Calculated properties

triclinic Sr(PF6)F (P-1, triclinic), gap: G0W0
functional: the Bethe-Salpeter equation (on r2SCAN's bands)
BSE-calculated electron–hole binding energy of the lowest-lying spin-singlet exciton: 1.495 eV
energy of the first bright exciton relative to the lowest singlet exciton: 115 meV
energy spacing from the lowest singlet exciton (S1) to the first nondark one: 78 meV
total oscillator strength f_tot of the first bright exciton: 0.23 per nm³
oscillator strength of the first bright exciton along its strongest polarization direction: 0.7 per nm³
singlet–triplet exchange splitting of the lowest exciton: 275.4 meV

monoclinic KAu(SH)2 (C2, monoclinic)
functional: r2SCAN+rVV10
computed energy gap: 3.40 eV

rhombohedral BaTeO3 (R3m, rhombohedral)
functional: optB86b-vdW
ΔHf: -2.01 eV per atom

ZnC4O4 (I-4)
functional: r²SCAN
cell volume per atom: 12.0 Å^3/atom